[r2SCAN+D3(BJ)] BiI in Fm-3m: electronic density of states near the Fermi level (within about 0.2 eV) = 0.809 states/eV per atom, avg. Fermi velocity vF = 11.09 10⁵ m/s